| formula | symmetry | system | theory | remark | work function [eV] |
|---|---|---|---|---|---|
| (11-20) hexagonal VInSe2 surface | P-6m2, #187 | film thickness 8.2 Å | DFT-PBEsol | - | 4.53 |
| Mg3In2Ga | Cmmm | (010) surface, 20.4 Å film | DFT (r2SCAN) | - | 3.87 |
| Pd3Rh2 | - | (0001) film, t_film ≈ 11 Å, surface ∥ parent {111}_cubic, outermost Rh → Ru | hybrid DFT (HSE06) | - | 5.42 |
| Zr2Ge | - | (101) film, ca. 10 Å thick, outermost germanium exchanged for iron | AM05 | - | 2.97 |
| (0001) hexagonal Ag3Te surface | P6_3/mmc, #194 | film thickness 9.5 Å | mBEEF | - | 4.31 |
| (101) tetragonal BiMg8 surface | I4/mmm, #139 | film thickness 12.1 Å | hybrid DFT (HSE06) | - | 3.51 |
| (100) monoclinic NiW2P3 surface | C2/m, #12 | film thickness 18.2 Å | hybrid DFT (HSE06) | - | 4.60 |
| MgIn2 | C2/c | (001) surface, 20.6 Å film | r²SCAN+D3(BJ) | - | 3.92 |
| (110) tetragonal Al2Co3Si surface | P4/mmm, #123 | film thickness 3.9 Å | DFT-PBEsol | - | 4.89 |
| (11-20) rhombohedral AlHf2N surface | R-3m, #166 | film thickness 9.5 Å | hybrid DFT (HSE06) | - | 3.28 |
| (110) orthorhombic In4NiSr surface | Cmcm, #63 | film thickness 12.9 Å | hybrid DFT (HSE06) | - | 3.47 |
| (010) orthorhombic Al5WTi6 surface | Cmmm, #65 | film thickness 12.3 Å | DFT (r2SCAN) | - | 4.38 |
| (11-20) trigonal In2NiPt3La2 surface | P3m1, #156 | film thickness 9.1 Å | DFT (r2SCAN) | - | 3.54 |
| monoclinic MoTaS3Te | P2/m, #10 | sheet, layer count 2 | r²SCAN+rVV10 | - | 5.90 |
| (101) tetragonal Nb9Ta surface | P4/mmm, #123 | film thickness 9.6 Å | DFT (r2SCAN) | - | 3.54 |
| (100) tetragonal NiCaSb2 surface | P4/nmm, #129 | film thickness 8.6 Å | DFT (r2SCAN) | doubtful | 4.01 |
| InFeZr2 | - | (110) film, around 9 Å in thickness, indices relative to the ordered structure's axes | BEEF-vdW | doubtful | 4.21 |
| Fe7Ni2 | - | (0001) film, about 7 Å thick ({111} on the underlying cubic axes), with Mn for the outermost Fe | PBEsol+SOC | - | 3.77 |
| (110) tetragonal ZnNi2Sc surface | P4/mmm, #123 | film thickness 11.0 Å | DFT (LDA) | - | 4.35 |
| SrFeCoSi2 | I-4m2 | (100) surface, 7.9 Å film | DFT-PBEsol | - | 3.98 |
| (001) tetragonal AgHf surface | P4/nmm, #129 | film thickness 19.6 Å | DFT-PBEsol | - | 4.27 |
| (10-10) rhombohedral Al4AgLaGe2 surface | R-3m, #166 | film thickness 4.9 Å | DFT (r2SCAN) | - | 4.48 |
| (001) tetragonal Sc4CSn2 surface | I4/mmm, #139 | film thickness 22.2 Å | rVV10 | - | 3.82 |
| Sc2SbTe | P4/mmm | (110) surface, 5.8 Å film | DFT (LDA) | doubtful | 4.15 |
| Ba3SnCl2 | - | (010) film, about 10 Å thick (on the ordered crystal's own axes), with Pb for the outermost Ba | DFT (r2SCAN) | - | 4.20 |
| (100) orthorhombic La7Sr surface | Immm, #71 | film thickness 9.2 Å | DFT-PBEsol | - | 2.83 |
| (101) tetragonal RhMo4V5 surface | P4/mmm, #123 | film thickness 11.9 Å | r²SCAN+rVV10 | - | 3.75 |
| V2GaC | R-3m | (11-20) surface, 4.4 Å film | DFT (r2SCAN) | - | 4.17 |
| (100) tetragonal InAu2Pd surface | I-4m2, #119 | film thickness 6.2 Å | hybrid DFT (HSE06) | doubtful | 4.54 |
| Pt2S3Se | - | Bi substituting for Pt (site 3 of 3) in a sheet, 1 in 12 | DFT-PBEsol | - | 5.10 |
| (0001) hexagonal Cd3Gd surface | P6_3/mmc, #194 | film thickness 4.9 Å | PBEsol+SOC | - | 3.92 |
| GaZnSc2 | - | (110) film, around 9 Å in thickness | DFT-PBEsol | - | 3.88 |